Relaxed structures from a DFT study of these cases:
- O on N's site with added H near the interface of pseudomorphic Al0.25Ga0.75N on GaN(0001)
- O on N's site near the interface of pseudomorphic Al0.25Ga0.75N on GaN(0001)

They can include metastable forms and reference structures, such as a clean host or a free molecule. Learned potentials proposed many of the starting structures, and made any amorphous part.

A periodic cell (Al20Ga140HN159O, charge +2), relaxed in r2SCAN:
321
Lattice="12.7344 0 0 0 11.0283 0 0 0 25.7721" pbc="T T T"
N -0.001 1.84 0.717
N 3.182 1.838 0.674
N 6.365 1.84 0.718
N 9.549 1.838 0.671
N 1.589 4.594 0.717
N 4.775 4.594 0.718
N 7.955 4.594 0.716
N 11.143 4.594 0.715
N -0.001 7.352 0.67
N 3.182 7.354 0.718
N 6.365 7.353 0.672
N 9.549 7.354 0.715
N 1.592 10.109 0.718
N 4.772 10.109 0.719
N 7.959 10.109 0.717
N 11.139 10.108 0.716
Ga 1.595 0.922 1.344
Ga 4.769 0.922 1.345
Ga 7.963 0.922 1.343
Ga 11.136 0.922 1.342
Ga 3.182 3.67 1.344
Ga 9.549 3.67 1.341
Ga 1.585 6.436 1.342
Ga 4.779 6.436 1.343
Ga 7.952 6.436 1.341
Ga 11.146 6.436 1.34
Ga 6.365 9.184 1.343
Ga 12.733 9.184 1.342
Ga 6.366 3.676 1.355
Ga 12.733 3.676 1.353
Ga 3.182 9.19 1.356
Ga 9.549 9.19 1.353
N 1.593 0.92 3.3
N 4.773 0.92 3.302
N 7.959 0.92 3.299
N 11.14 0.92 3.297
N -0.001 3.676 3.305
N 3.183 3.673 3.3
N 6.366 3.675 3.307
N 9.55 3.674 3.297
N 1.589 6.434 3.298
N 4.776 6.434 3.299
N 7.956 6.434 3.297
N 11.144 6.434 3.295
N 0 9.188 3.297
N 3.183 9.191 3.308
N 6.365 9.188 3.3
N 9.55 9.191 3.304
Ga -0.001 1.837 3.93
Ga 3.183 1.838 3.937
Ga 6.366 1.837 3.933
Ga 9.551 1.838 3.932
Ga 1.592 4.595 3.93
Ga 4.773 4.595 3.931
Ga 7.959 4.596 3.929
Ga 11.141 4.596 3.928
Ga -0.001 7.352 3.932
Ga 3.182 7.351 3.93
Ga 6.367 7.352 3.933
Ga 9.55 7.351 3.927
Ga 1.59 10.11 3.931
Ga 4.775 10.11 3.933
Ga 7.958 10.109 3.929
Ga 11.143 10.11 3.928
N 0.002 1.837 5.891
N 3.185 1.837 5.898
N 6.366 1.837 5.896
N 9.552 1.837 5.89
N 1.593 4.594 5.891
N 4.774 4.594 5.893
N 7.959 4.595 5.889
N 11.143 4.595 5.887
N 0 7.352 5.889
N 3.183 7.352 5.891
N 6.367 7.352 5.891
N 9.551 7.352 5.886
N 1.592 10.11 5.893
N 4.775 10.11 5.896
N 7.959 10.109 5.89
N 11.143 10.109 5.888
Ga 1.591 0.919 6.519
Ga 4.776 0.918 6.522
Ga 7.961 0.918 6.514
Ga 11.144 0.918 6.515
Ga -0.001 3.676 6.516
Ga 3.183 3.676 6.519
Ga 6.368 3.678 6.516
Ga 9.552 3.677 6.513
Ga 1.59 6.432 6.516
Ga 4.775 6.433 6.515
Ga 7.961 6.433 6.513
Ga 11.142 6.433 6.514
Ga -0.001 9.189 6.515
Ga 3.182 9.189 6.517
Ga 6.368 9.189 6.515
Ga 9.552 9.189 6.513
N 1.594 0.919 8.487
N 4.777 0.918 8.5
N 7.962 0.919 8.481
N 11.146 0.918 8.477
N 0 3.675 8.481
N 3.183 3.673 8.487
N 6.368 3.678 8.485
N 9.553 3.677 8.474
N 1.59 6.431 8.478
N 4.775 6.431 8.477
N 7.961 6.434 8.474
N 11.143 6.433 8.475
N 0 9.19 8.477
N 3.182 9.188 8.487
N 6.368 9.188 8.482
N 9.552 9.19 8.477
Ga 3.179 1.84 9.101
Ga 6.38 1.842 9.091
Ga 9.558 1.841 9.096
Ga 12.732 1.838 9.104
Ga 1.589 4.596 9.104
Ga 4.773 4.598 9.102
Ga 7.968 4.599 9.097
Ga 11.142 4.598 9.102
Ga 3.181 7.344 9.1
Ga 6.369 7.346 9.097
Ga 9.553 7.351 9.101
Ga 12.732 7.351 9.1
Ga 1.586 10.108 9.103
Ga 4.777 10.098 9.094
Ga 7.963 10.107 9.098
Ga 11.144 10.109 9.102
N 0.004 1.836 11.071
N 3.192 1.833 11.103
N 6.379 1.841 11.087
N 9.558 1.841 11.058
N 1.594 4.592 11.072
N 4.77 4.597 11.071
N 7.968 4.599 11.062
N 11.141 4.598 11.066
N 3.181 7.344 11.065
N 6.367 7.347 11.06
N 9.553 7.351 11.064
N 12.733 7.351 11.061
N 1.585 10.111 11.072
N 4.778 10.102 11.09
N 7.959 10.109 11.065
N 11.144 10.111 11.066
Ga 4.794 0.913 11.578
Ga 1.579 0.911 11.698
Ga 7.985 0.912 11.681
Ga 11.143 0.917 11.692
Ga 3.182 3.689 11.699
Ga 6.374 3.7 11.669
Ga 9.555 3.677 11.694
Ga 12.729 3.678 11.686
Ga 1.583 6.433 11.692
Ga 4.776 6.438 11.694
Ga 7.965 6.436 11.691
Ga 11.143 6.434 11.697
Ga 3.165 9.176 11.673
Ga 6.384 9.175 11.685
Ga 9.556 9.187 11.685
Ga 12.726 9.184 11.696
N 6.375 3.72 13.626
N 12.726 3.676 13.641
N 3.149 9.163 13.629
N 9.546 9.195 13.639
N 1.603 0.934 13.68
N 8.014 0.933 13.652
N 11.112 0.933 13.66
N 9.55 3.641 13.662
N 3.172 3.653 13.681
N 1.547 6.448 13.661
N 4.801 6.453 13.665
N 7.935 6.46 13.658
N 11.169 6.453 13.662
N 6.377 9.14 13.656
N 12.726 9.154 13.664
N 4.71 0.943 13.776
Al 3.093 1.884 14.236
Al 9.575 1.844 14.263
Ga 12.708 1.845 14.274
Ga 6.523 1.945 14.253
Ga 1.564 4.608 14.274
Ga 4.772 4.608 14.276
Ga 7.984 4.625 14.28
Ga 11.138 4.603 14.279
Ga 3.163 7.323 14.28
Al 6.376 7.333 14.264
Ga 9.555 7.36 14.28
Al 12.723 7.353 14.264
Ga 4.755 9.946 14.257
Ga 1.571 10.099 14.277
Ga 7.965 10.104 14.284
Ga 11.137 10.108 14.279
H 4.93 0.884 14.775
O 3.173 1.842 16.124
N 9.545 1.843 16.157
N 0.001 1.879 16.233
N 6.347 1.876 16.21
N 1.556 4.57 16.233
N 4.799 4.569 16.232
N 7.921 4.577 16.233
N 11.17 4.579 16.235
N 3.179 7.388 16.235
N 6.361 7.352 16.157
N 9.546 7.39 16.235
N 12.731 7.352 16.16
N 1.625 10.098 16.233
N 4.731 10.102 16.216
N 7.982 10.095 16.235
N 11.108 10.095 16.236
Al 9.549 9.188 16.845
Ga 1.504 0.875 16.879
Ga 4.847 0.873 16.926
Ga 7.979 0.918 16.853
Ga 11.12 0.92 16.853
Al 6.367 3.688 16.851
Ga 9.548 3.675 16.851
Al 12.721 3.682 16.851
Ga 3.175 3.769 16.879
Ga 1.573 6.448 16.854
Ga 4.781 6.449 16.853
Ga 7.955 6.439 16.852
Ga 11.141 6.438 16.85
Al 3.172 9.184 16.852
Ga 6.377 9.171 16.853
Ga 12.717 9.174 16.852
N 6.362 3.674 18.73
N 12.73 3.677 18.732
N 3.181 9.191 18.731
N 9.545 9.193 18.73
N 1.629 0.943 18.79
N 4.733 0.942 18.809
N 7.984 0.941 18.796
N 11.107 0.94 18.799
N 3.18 3.629 18.79
N 9.546 3.639 18.799
N 4.804 6.449 18.798
N 1.556 6.45 18.799
N 7.921 6.454 18.799
N 11.172 6.455 18.799
N 6.359 9.155 18.797
N 12.733 9.155 18.798
Al 3.173 1.842 19.427
Al 9.548 1.842 19.416
Ga 6.379 1.857 19.436
Ga 12.721 1.853 19.425
Ga 1.57 4.595 19.425
Ga 4.786 4.595 19.425
Ga 7.954 4.596 19.419
Ga 11.141 4.597 19.419
Ga 3.179 7.355 19.422
Al 6.365 7.351 19.416
Ga 9.547 7.361 19.418
Al 12.728 7.352 19.416
Ga 1.594 10.097 19.425
Ga 4.763 10.087 19.436
Ga 7.963 10.105 19.42
Ga 11.131 10.106 19.419
N 3.18 1.839 21.297
N 9.547 1.838 21.296
N 6.363 7.354 21.296
N 12.732 7.353 21.296
N -0.001 1.876 21.366
N 6.363 1.876 21.371
N 1.558 4.575 21.366
N 4.803 4.575 21.366
N 7.921 4.576 21.366
N 11.172 4.576 21.366
N 3.18 7.391 21.366
N 9.547 7.391 21.366
N 1.622 10.093 21.366
N 4.739 10.092 21.371
N 7.987 10.091 21.366
N 11.107 10.091 21.365
Ga 1.594 0.923 21.988
Ga 4.765 0.924 21.99
Ga 7.966 0.922 21.986
Ga 11.131 0.922 21.983
Ga 3.18 3.67 21.988
Al 6.365 3.679 21.986
Ga 9.547 3.669 21.982
Al 12.73 3.677 21.983
Ga 1.581 6.439 21.984
Ga 4.779 6.439 21.984
Ga 7.949 6.438 21.982
Ga 11.146 6.438 21.982
Al 3.179 9.19 21.986
Ga 6.367 9.181 21.986
Al 9.548 9.19 21.981
Ga 12.729 9.182 21.983
N 1.625 0.94 23.932
N 4.738 0.94 23.933
N 7.991 0.94 23.932
N 11.105 0.94 23.93
N 3.181 3.636 23.933
N 9.548 3.636 23.93
N 6.364 3.676 23.869
N 12.732 3.676 23.867
N 1.555 6.453 23.931
N 4.807 6.453 23.931
N 7.921 6.454 23.93
N 11.175 6.454 23.93
N 3.181 9.191 23.87
N 6.364 9.151 23.932
N 9.548 9.191 23.867
N 12.732 9.151 23.93
Ga 6.365 1.843 24.543
Al 9.549 1.839 24.549
Ga 12.731 1.843 24.541
Ga 1.585 4.593 24.542
Ga 4.777 4.593 24.543
Ga 7.953 4.594 24.541
Ga 11.144 4.594 24.539
Ga 3.181 7.357 24.542
Al 6.365 7.352 24.549
Ga 9.548 7.357 24.539
Al 12.732 7.353 24.548
Ga 1.593 10.107 24.543
Ga 4.769 10.107 24.543
Ga 7.961 10.107 24.542
Ga 11.136 10.107 24.54
Al 3.181 1.838 24.552

A periodic cell (Al20Ga140HN159O, charge +2), relaxed in r2SCAN:
321
Lattice="12.7344 0 0 0 11.0283 0 0 0 25.7721" pbc="T T T"
N -0.001 1.839 0.718
N 3.182 1.838 0.673
N 6.365 1.84 0.717
N 9.549 1.837 0.672
N 1.589 4.593 0.718
N 4.775 4.593 0.719
N 7.955 4.593 0.717
N 11.143 4.593 0.718
N -0.001 7.352 0.674
N 3.183 7.353 0.719
N 6.365 7.351 0.673
N 9.549 7.353 0.718
N 1.592 10.108 0.719
N 4.772 10.108 0.721
N 7.959 10.108 0.719
N 11.14 10.107 0.718
Ga 1.596 0.922 1.348
Ga 4.769 0.922 1.349
Ga 7.963 0.922 1.347
Ga 11.136 0.921 1.347
Ga 3.182 3.669 1.349
Ga 9.549 3.669 1.347
Ga 1.585 6.435 1.348
Ga 4.779 6.435 1.349
Ga 7.952 6.435 1.347
Ga 11.146 6.435 1.347
Ga 6.366 9.183 1.349
Ga 12.732 9.183 1.348
Ga 6.366 3.675 1.36
Ga 12.733 3.675 1.359
Ga 3.182 9.19 1.361
Ga 9.549 9.189 1.359
N 1.592 0.918 3.301
N 4.772 0.918 3.301
N 7.959 0.918 3.3
N 11.139 0.918 3.299
N -0.001 3.674 3.307
N 3.182 3.672 3.301
N 6.365 3.674 3.308
N 9.549 3.672 3.299
N 1.589 6.432 3.301
N 4.775 6.432 3.301
N 7.955 6.432 3.3
N 11.143 6.432 3.3
N -0.001 9.186 3.3
N 3.182 9.188 3.309
N 6.365 9.186 3.301
N 9.549 9.188 3.307
Ga 3.182 1.836 3.941
Ga 6.366 1.835 3.937
Ga 9.549 1.836 3.938
Ga 12.733 1.835 3.936
Ga 1.591 4.594 3.937
Ga 4.773 4.594 3.938
Ga 7.958 4.594 3.936
Ga 11.14 4.594 3.935
Ga 3.182 7.349 3.937
Ga 6.366 7.35 3.94
Ga 9.549 7.349 3.935
Ga 12.733 7.35 3.939
Ga 1.589 10.108 3.937
Ga 4.775 10.108 3.937
Ga 7.957 10.108 3.936
Ga 11.142 10.108 3.935
N -0.001 1.835 5.892
N 3.182 1.835 5.896
N 6.366 1.835 5.894
N 9.549 1.835 5.893
N 1.591 4.592 5.894
N 4.774 4.592 5.895
N 7.957 4.592 5.893
N 11.141 4.592 5.891
N -0.001 7.349 5.894
N 3.183 7.349 5.895
N 6.365 7.349 5.895
N 9.549 7.348 5.891
N 1.591 10.107 5.894
N 4.774 10.106 5.894
N 7.957 10.106 5.892
N 11.142 10.106 5.891
Ga 1.589 0.916 6.522
Ga 4.774 0.916 6.522
Ga 7.958 0.915 6.521
Ga 11.142 0.916 6.52
Ga 3.182 3.674 6.524
Ga 6.366 3.673 6.523
Ga 9.55 3.674 6.52
Ga 12.733 3.673 6.522
Ga 1.59 6.43 6.523
Ga 4.774 6.43 6.524
Ga 7.958 6.43 6.522
Ga 11.14 6.43 6.521
Ga 3.182 9.187 6.523
Ga 6.366 9.187 6.523
Ga 9.55 9.187 6.52
Ga 12.733 9.187 6.521
N 1.59 0.915 8.484
N 4.773 0.914 8.484
N 7.958 0.914 8.481
N 11.142 0.915 8.48
N 3.182 3.672 8.487
N 6.365 3.672 8.488
N 9.55 3.673 8.48
N 12.733 3.672 8.485
N 1.591 6.429 8.485
N 4.774 6.428 8.487
N 7.957 6.43 8.482
N 11.141 6.429 8.48
N 3.182 9.186 8.488
N 6.365 9.185 8.484
N 9.55 9.185 8.482
N 12.733 9.186 8.482
Ga 3.182 1.832 9.104
Ga 6.367 1.831 9.105
Ga 9.551 1.835 9.102
Ga 12.732 1.833 9.106
Ga 1.59 4.592 9.107
Ga 4.773 4.591 9.11
Ga 7.961 4.593 9.105
Ga 11.139 4.593 9.106
Ga 3.182 7.346 9.109
Ga 6.367 7.347 9.107
Ga 9.55 7.346 9.107
Ga 12.731 7.348 9.104
Ga 1.587 10.105 9.107
Ga 4.776 10.105 9.107
Ga 7.958 10.105 9.105
Ga 11.142 10.106 9.105
N 3.182 1.831 11.074
N 6.367 1.826 11.073
N 9.552 1.835 11.063
N 12.733 1.831 11.074
N 1.592 4.592 11.077
N 4.771 4.589 11.085
N 7.962 4.593 11.071
N 11.139 4.593 11.07
N 3.183 7.345 11.079
N 6.365 7.346 11.074
N 9.549 7.343 11.071
N 12.732 7.346 11.067
N 1.586 10.107 11.075
N 4.777 10.107 11.076
N 7.957 10.103 11.07
N 11.143 10.105 11.069
Ga 1.586 0.915 11.691
Ga 4.774 0.914 11.692
Ga 7.967 0.912 11.688
Ga 11.138 0.913 11.694
Ga 3.176 3.667 11.688
Ga 6.376 3.666 11.675
Ga 9.552 3.67 11.695
Ga 12.728 3.673 11.683
Ga 1.585 6.431 11.694
Ga 4.776 6.43 11.694
Ga 7.959 6.428 11.698
Ga 11.141 6.429 11.697
Ga 3.18 9.188 11.68
Ga 6.369 9.185 11.692
Ga 9.552 9.182 11.684
Ga 12.728 9.182 11.694
N 6.375 3.659 13.636
N 12.731 3.674 13.642
N 3.179 9.19 13.643
N 9.553 9.181 13.64
N 1.62 0.935 13.678
N 4.739 0.933 13.685
N 7.998 0.928 13.658
N 11.112 0.93 13.665
N 3.177 3.624 13.681
N 9.551 3.636 13.665
N 1.56 6.446 13.672
N 4.802 6.439 13.69
N 7.923 6.445 13.674
N 11.171 6.447 13.667
N 12.73 9.148 13.665
N 6.365 9.153 13.668
Al 3.177 1.823 14.211
Ga 4.784 4.575 14.209
Al 6.37 7.352 14.247
Ga 6.383 1.819 14.251
Al 9.555 1.836 14.255
Ga 12.722 1.84 14.261
Ga 1.581 4.593 14.259
Ga 7.964 4.589 14.268
Ga 11.137 4.595 14.271
Ga 9.551 7.346 14.275
Al 12.727 7.347 14.261
Ga 3.174 7.354 14.251
Ga 1.577 10.102 14.253
Ga 4.774 10.098 14.259
Ga 7.97 10.103 14.258
Ga 11.139 10.104 14.271
O 3.167 1.805 16.126
N 6.391 1.804 16.221
N 9.559 1.843 16.156
N -0.001 1.887 16.229
N 4.807 4.28 16.177
N 1.561 4.566 16.231
N 7.92 4.565 16.235
N 11.172 4.58 16.233
N 0 7.346 16.163
N 6.387 7.391 16.159
N 9.543 7.377 16.239
N 3.133 7.45 16.228
N 1.594 10.117 16.222
N 4.732 10.088 16.236
N 8.02 10.092 16.224
N 11.112 10.089 16.235
H 4.907 5.116 16.746
Ga 8.013 0.9 16.847
Ga 11.127 0.917 16.845
Al 6.453 3.561 16.846
Ga 9.563 3.67 16.845
Al 12.714 3.683 16.844
Ga 11.141 6.433 16.847
Ga 6.422 9.249 16.848
Al 9.563 9.176 16.842
Ga 12.712 9.17 16.847
Al 3.128 9.261 16.844
Ga 1.486 0.879 16.873
Ga 4.853 0.866 16.872
Ga 3.109 3.658 16.875
Ga 1.564 6.437 16.86
Ga 7.962 6.42 16.859
Ga 4.766 6.967 16.985
N 6.369 3.67 18.718
N 12.733 3.678 18.729
N 3.178 9.194 18.727
N 9.55 9.188 18.73
N 1.629 0.946 18.787
N 4.733 0.943 18.785
N 7.994 0.937 18.798
N 11.112 0.938 18.796
N 3.179 3.627 18.785
N 9.55 3.638 18.797
N 1.557 6.449 18.803
N 4.804 6.48 18.808
N 7.923 6.451 18.804
N 11.174 6.452 18.799
N 0.001 9.153 18.798
N 6.366 9.157 18.795
Al 3.181 1.832 19.425
Ga 6.377 1.841 19.428
Al 9.554 1.84 19.416
Ga 12.721 1.854 19.424
Ga 1.568 4.592 19.429
Ga 4.79 4.58 19.409
Ga 7.96 4.591 19.421
Ga 11.143 4.595 19.42
Al 6.397 7.365 19.445
Ga 9.555 7.36 19.42
Al 12.724 7.353 19.418
Ga 1.587 10.104 19.429
Ga 4.765 10.101 19.428
Ga 7.977 10.108 19.427
Ga 11.134 10.106 19.419
Ga 3.143 7.373 19.456
N 3.183 1.839 21.294
N 9.55 1.838 21.296
N 4.806 4.582 21.346
N 0 7.353 21.297
N 6.367 7.356 21.308
N 0.001 1.876 21.365
N 6.364 1.876 21.364
N 1.56 4.576 21.367
N 7.924 4.576 21.365
N 11.175 4.576 21.366
N 3.179 7.394 21.38
N 9.549 7.39 21.367
N 1.624 10.095 21.367
N 4.74 10.093 21.366
N 7.99 10.091 21.369
N 11.109 10.09 21.366
Ga 1.595 0.926 21.991
Ga 4.767 0.925 21.991
Ga 7.968 0.924 21.987
Ga 11.133 0.922 21.986
Ga 3.182 3.67 21.986
Al 6.367 3.678 21.981
Ga 9.551 3.667 21.985
Al 12.731 3.676 21.986
Ga 1.576 6.437 21.995
Ga 4.782 6.44 21.991
Ga 7.957 6.435 21.991
Ga 11.147 6.437 21.986
Al 3.181 9.197 21.994
Ga 6.368 9.188 21.994
Al 9.551 9.189 21.985
Ga 12.73 9.182 21.988
N 1.626 0.94 23.932
N 4.739 0.939 23.932
N 7.992 0.94 23.931
N 11.107 0.939 23.931
N 3.184 3.637 23.928
N 9.549 3.636 23.931
N -0.001 3.676 23.869
N 6.363 3.677 23.864
N 1.555 6.452 23.935
N 4.808 6.452 23.931
N 7.923 6.453 23.933
N 11.176 6.454 23.932
N -0.001 9.15 23.932
N 3.182 9.192 23.873
N 6.364 9.151 23.935
N 9.549 9.19 23.869
Ga 6.366 1.844 24.545
Ga 12.732 1.843 24.546
Ga 1.586 4.591 24.547
Ga 4.779 4.592 24.548
Ga 7.953 4.592 24.544
Ga 11.145 4.593 24.545
Ga 3.182 7.357 24.548
Ga 9.55 7.357 24.546
Ga 1.593 10.108 24.548
Ga 7.963 10.108 24.547
Ga 11.137 10.107 24.545
Al 3.182 1.839 24.554
Al 9.55 1.838 24.552
Al 6.366 7.352 24.554
Al 12.732 7.353 24.554
Ga 4.77 10.108 24.55

A periodic cell (Al20Ga140HN159O, charge +2), relaxed in HSE06:
321
Lattice="12.7344 0 0 0 11.0283 0 0 0 25.7721" pbc="T T T"
N 0 1.841 0.725
N 3.183 1.838 0.681
N 6.367 1.84 0.719
N 9.551 1.838 0.679
N 1.589 4.593 0.725
N 4.776 4.594 0.722
N 7.957 4.594 0.721
N 11.145 4.593 0.724
N 0 7.351 0.68
N 3.183 7.354 0.722
N 6.367 7.353 0.674
N 9.551 7.354 0.721
N 1.594 10.109 0.722
N 4.774 10.108 0.719
N 7.96 10.108 0.719
N 11.14 10.109 0.722
Ga 1.596 0.922 1.345
Ga 4.772 0.921 1.34
Ga 7.962 0.921 1.339
Ga 11.138 0.922 1.343
Ga 3.183 3.672 1.344
Ga 9.551 3.671 1.343
Ga 1.588 6.435 1.344
Ga 4.781 6.437 1.339
Ga 7.953 6.437 1.339
Ga 11.146 6.435 1.343
Ga 0 9.185 1.338
Ga 6.367 9.184 1.341
Ga 0 3.676 1.359
Ga 6.367 3.675 1.352
Ga 3.185 9.191 1.353
Ga 9.549 9.191 1.351
N 1.591 0.921 3.306
N 4.775 0.919 3.297
N 7.958 0.919 3.297
N 11.143 0.921 3.305
N 0 3.676 3.319
N 3.182 3.676 3.306
N 6.367 3.675 3.305
N 9.552 3.676 3.304
N 1.591 6.432 3.306
N 4.779 6.435 3.297
N 7.955 6.435 3.296
N 11.143 6.432 3.305
N 0 9.188 3.295
N 3.185 9.191 3.305
N 6.367 9.188 3.299
N 9.549 9.191 3.304
Ga 0 1.838 3.936
Ga 3.188 1.836 3.926
Ga 6.367 1.837 3.928
Ga 9.546 1.836 3.925
Ga 1.592 4.595 3.936
Ga 4.778 4.598 3.925
Ga 7.956 4.598 3.924
Ga 11.142 4.595 3.935
Ga 0 7.355 3.925
Ga 3.188 7.353 3.925
Ga 6.367 7.354 3.933
Ga 9.546 7.353 3.923
Ga 1.592 10.106 3.924
Ga 4.778 10.11 3.929
Ga 7.956 10.11 3.928
Ga 11.142 10.106 3.923
N 0 1.84 5.915
N 3.19 1.834 5.885
N 6.367 1.839 5.891
N 9.544 1.834 5.884
N 1.59 4.594 5.915
N 4.78 4.598 5.885
N 7.954 4.598 5.884
N 11.145 4.594 5.914
N 0 7.358 5.884
N 3.19 7.354 5.886
N 6.367 7.353 5.893
N 9.544 7.354 5.883
N 1.593 10.103 5.886
N 4.777 10.11 5.891
N 7.956 10.11 5.89
N 11.141 10.103 5.884
Ga 1.607 0.908 6.499
Ga 4.781 0.916 6.519
Ga 7.953 0.916 6.518
Ga 11.127 0.908 6.497
Ga 0 3.676 6.527
Ga 3.201 3.669 6.499
Ga 6.367 3.675 6.516
Ga 9.534 3.669 6.497
Ga 4.778 6.434 6.518
Ga 7.957 6.434 6.517
Ga 1.595 6.451 6.498
Ga 11.139 6.451 6.497
Ga 0 9.194 6.516
Ga 3.189 9.191 6.517
Ga 6.367 9.19 6.52
Ga 9.545 9.19 6.515
N 1.616 0.899 8.462
N 4.778 0.918 8.484
N 7.955 0.918 8.482
N 11.118 0.899 8.459
N 3.212 3.665 8.462
N 6.367 3.672 8.483
N 9.523 3.666 8.458
N 4.776 6.431 8.483
N 7.958 6.431 8.481
N 1.598 6.464 8.46
N 11.136 6.464 8.458
N 0 9.195 8.481
N 3.191 9.192 8.484
N 6.366 9.19 8.483
N 9.543 9.192 8.48
N 0.001 3.676 8.592
Ga 0 1.735 9.024
Ga 1.68 4.646 9.025
Ga 11.055 4.646 9.024
Ga 3.193 1.833 9.107
Ga 6.367 1.836 9.114
Ga 9.541 1.833 9.105
Ga 4.79 4.597 9.114
Ga 7.945 4.598 9.112
Ga -0.001 7.36 9.104
Ga 3.198 7.363 9.112
Ga 6.368 7.354 9.11
Ga 9.537 7.363 9.112
Ga 1.6 10.095 9.113
Ga 4.782 10.112 9.114
Ga 7.953 10.111 9.112
Ga 11.133 10.095 9.111
Ga 0.001 3.675 10.945
N 0.001 1.794 11.025
N 1.63 4.616 11.025
N 11.108 4.616 11.021
N 3.18 1.84 11.076
N 6.366 1.835 11.081
N 9.554 1.841 11.066
N 4.771 4.595 11.081
N 7.964 4.595 11.075
N 0 7.349 11.066
N 3.182 7.349 11.076
N 9.553 7.348 11.074
N 6.367 7.352 11.07
N 1.589 10.113 11.08
N 4.777 10.113 11.081
N 7.957 10.111 11.075
N 11.144 10.111 11.075
Ga 1.6 0.917 11.71
Ga 4.777 0.918 11.71
Ga 7.961 0.918 11.709
Ga 11.13 0.917 11.708
Ga 3.189 3.669 11.71
Ga 6.37 3.676 11.698
Ga 9.546 3.669 11.71
Ga 1.587 6.444 11.708
Ga 4.779 6.437 11.709
Ga 7.957 6.435 11.71
Ga 11.145 6.441 11.711
Ga 3.186 9.189 11.697
Ga 6.37 9.187 11.709
Ga 9.548 9.19 11.698
Ga 12.732 9.188 11.708
H 12.704 3.692 12.889
N 6.367 3.676 13.65
N 9.549 9.192 13.649
N 1.621 0.94 13.692
N 4.737 0.942 13.692
N 7.992 0.94 13.674
N 11.117 0.937 13.673
N 3.178 3.639 13.691
N 9.555 3.645 13.674
N 1.562 6.445 13.673
N 4.804 6.45 13.675
N 11.171 6.446 13.674
N 7.929 6.451 13.674
N -0.001 9.152 13.674
N 3.184 9.19 13.65
N 6.366 9.158 13.674
N 12.729 3.678 13.893
Al 3.182 1.838 14.246
Ga 6.374 1.843 14.283
Al 9.551 1.841 14.28
Ga 12.726 1.783 14.342
Ga 1.635 4.629 14.341
Ga 4.789 4.599 14.284
Ga 7.953 4.598 14.292
Al 12.732 7.349 14.281
Ga 3.189 7.356 14.291
Al 6.369 7.353 14.274
Ga 9.544 7.36 14.293
Ga 1.594 10.093 14.284
Ga 4.776 10.102 14.283
Ga 7.96 10.11 14.29
Ga 11.136 10.1 14.292
Ga 11.084 4.63 14.357
O 3.179 1.839 16.144
N 9.553 1.843 16.175
N 6.358 1.877 16.243
N 4.803 4.567 16.244
N 7.926 4.577 16.248
N 0.001 7.348 16.175
N 3.183 7.386 16.248
N 6.365 7.351 16.17
N 9.55 7.389 16.248
N 1.63 10.097 16.244
N 4.737 10.098 16.243
N 7.987 10.095 16.247
N 11.114 10.093 16.248
N 0.009 1.866 16.279
N 1.571 4.573 16.279
N 11.163 4.584 16.287
Ga 1.525 0.87 16.903
Ga 4.851 0.876 16.885
Ga 7.976 0.921 16.86
Ga 11.117 0.915 16.878
Al 6.373 3.68 16.86
Ga 9.54 3.669 16.88
Al 12.726 3.68 16.88
Ga 3.193 3.757 16.903
Ga 4.787 6.447 16.861
Ga 7.954 6.438 16.86
Ga 11.143 6.448 16.88
Ga 1.582 6.456 16.878
Al 3.185 9.184 16.86
Ga 6.376 9.174 16.858
Al 9.548 9.19 16.855
Ga 12.725 9.174 16.862
N 6.366 3.676 18.743
N 3.183 9.188 18.742
N 9.55 9.192 18.742
N 1.634 0.94 18.811
N 4.735 0.942 18.798
N 7.988 0.939 18.809
N 11.11 0.937 18.82
N 3.185 3.628 18.811
N 9.547 3.638 18.823
N -0.001 3.676 18.757
N 4.806 6.448 18.809
N 1.56 6.451 18.821
N 7.926 6.453 18.81
N 11.175 6.457 18.823
N 0.002 9.155 18.811
N 6.364 9.154 18.807
Al 3.186 1.836 19.436
Al 9.548 1.838 19.431
Ga 6.374 1.853 19.431
Ga 12.727 1.85 19.439
Ga 1.577 4.594 19.439
Ga 4.793 4.594 19.436
Ga 7.952 4.595 19.431
Ga 11.144 4.595 19.434
Ga 3.186 7.358 19.432
Al 6.368 7.352 19.422
Ga 9.547 7.364 19.43
Al 12.733 7.354 19.433
Ga 1.601 10.093 19.437
Ga 4.767 10.096 19.43
Ga 7.966 10.105 19.425
Ga 11.133 10.102 19.431
N 3.184 1.838 21.309
N 9.55 1.837 21.312
N 0.001 7.353 21.313
N 6.365 7.352 21.305
N 0.002 1.874 21.381
N 6.365 1.875 21.375
N 1.562 4.575 21.381
N 4.806 4.576 21.378
N 7.925 4.577 21.379
N 11.175 4.577 21.381
N 3.184 7.39 21.378
N 9.549 7.39 21.379
N 1.624 10.092 21.379
N 4.742 10.093 21.374
N 7.99 10.091 21.374
N 11.111 10.09 21.379
Ga 1.599 0.923 21.995
Ga 4.768 0.923 21.992
Ga 7.967 0.922 21.989
Ga 11.133 0.922 21.991
Ga 3.184 3.667 21.995
Al 6.367 3.676 21.99
Ga 9.55 3.667 21.99
Al 12.733 3.677 21.992
Ga 1.584 6.439 21.992
Ga 4.784 6.439 21.99
Ga 7.95 6.439 21.988
Ga 11.149 6.439 21.99
Al 3.184 9.19 21.99
Ga 6.368 9.181 21.986
Al 9.549 9.19 21.988
Ga 12.733 9.181 21.993
N 1.626 0.939 23.941
N 4.74 0.939 23.939
N 7.992 0.939 23.938
N 11.109 0.939 23.94
N 3.183 3.636 23.941
N 9.55 3.637 23.94
N 0 3.676 23.879
N 6.366 3.676 23.877
N 1.558 6.452 23.941
N 4.809 6.452 23.938
N 7.924 6.453 23.938
N 11.177 6.453 23.94
N 0 9.151 23.942
N 3.183 9.19 23.877
N 6.366 9.151 23.935
N 9.55 9.191 23.876
Ga -0.001 1.844 24.547
Ga 6.367 1.843 24.543
Ga 1.586 4.592 24.547
Ga 4.78 4.593 24.544
Ga 7.954 4.593 24.543
Ga 11.147 4.593 24.545
Ga 3.183 7.357 24.544
Ga 9.55 7.357 24.542
Ga 1.597 10.107 24.545
Ga 4.771 10.106 24.543
Ga 7.963 10.106 24.541
Ga 11.137 10.107 24.544
Al 3.183 1.838 24.556
Al 9.55 1.838 24.553
Al 0 7.351 24.554
Al 6.367 7.353 24.55
